Calculated properties

* reaction Mo(N(CH3)2)4(g) + 8/3 SiH4(g) → Mo(s) + 8/3 SiH3N(CH3)2(g) + 2/3 N2(g) + 8/3 CH4(g): ωB97M-V with measured sublimation enthalpies (remark: this method missed its lab check) heat of reaction at 298 K (ΔH) -5.08 eV